Computed values

Q: What does r2SCAN+U, with HSE06's ε∞ give for Li6Mg3CrGe2O12 (Pm)?
A: The largest squared coupling factor of the longitudinal thickness mode is 14.9 %, the highest longitudinal piezoelectric g constant is 173.0 mV m/N, the highest thin-film figure of merit for energy harvesting (e31,f²/ε) is 18.0 GPa and the highest piezoelectric coupling k² for thickness-shear vibration is 17.4 %.

Task: estimate the r2SCAN result for N-phase sodium niobate.
Answer: largest squared coupling factor of the longitudinal thickness mode 36.9 %, largest d33 over all crystal orientations 85.6 pC/N, piezoelectric coefficient e33 along the direction of its maximum 5.68 C/m², maximum effective transverse piezoelectric coefficient e31,f 7.33 C/m², highest longitudinal piezoelectric g constant 93.8 mV m/N and highest thin-film figure of merit for energy harvesting (e31,f²/ε) 61.3 GPa

Task: estimate the r2SCAN result for InAlS3 (indium aluminum sulfide) (P61).
Answer: largest squared coupling factor of the longitudinal thickness mode 0.3 %, largest d33 over all crystal orientations 2.9 pC/N, piezoelectric coefficient e33 along the direction of its maximum 0.15 C/m², maximum effective transverse piezoelectric coefficient e31,f 0.10 C/m², highest longitudinal piezoelectric g constant 27.8 mV m/N and highest thin-film figure of merit for energy harvesting (e31,f²/ε) 0.1 GPa

Task: estimate the r2SCAN result for SiO2 (Pm).
Answer: largest squared coupling factor of the longitudinal thickness mode 0.6 %, largest d33 over all crystal orientations 2.3 pC/N, piezoelectric coefficient e33 along the direction of its maximum 0.11 C/m², maximum effective transverse piezoelectric coefficient e31,f 0.11 C/m², highest longitudinal piezoelectric g constant 66.9 mV m/N and highest thin-film figure of merit for energy harvesting (e31,f²/ε) 0.4 GPa

Q: What does r2SCAN give for lithium metavanadate (R3c)?
A: The largest squared coupling factor of the longitudinal thickness mode is 38.8 %, the largest d33 over all crystal orientations is 92.3 pC/N, the piezoelectric coefficient e33 along the direction of its maximum is 3.74 C/m², the maximum effective transverse piezoelectric coefficient e31,f is 6.17 C/m², the highest longitudinal piezoelectric g constant is 166.0 mV m/N and the highest thin-film figure of merit for energy harvesting (e31,f²/ε) is 77.5 GPa.